DFT results

Ag2SnFCl5 [I4mm, no. 107] | r2SCAN meta-GGA (remark: doubtful: it relaxed to a cell whose proportions differ from the given one's by over 8%) | ΔHf -1.01 eV atom⁻¹